DFT results

Si substituting for Ge in TaNbGe (space group Pnma) (1 in 8) was studied in HISS, where its N(E) within ~0.4 eV of EF equals 0.269 states/eV per atom. Within r²SCAN, ordered GaP₀.₂Sb₀.₈ (space group Imm2) is found to have a hole conductivity effective mass (directional harmonic mean) of 0.070 m_0. A cadmium-on-silver substitution (Cd_{Ag}) in Pt₃Ag intermetallic (space group I4/mmm) (1 out of 8) was studied in PBEsol, where its substitution energy equals -0.8 eV. Within MGGAC, Cs₂BaCdHgS₄ (space group Cm) (remark: doubtful) is found to have a hole conductivity effective mass (directional harmonic mean) of 1.703 m_0.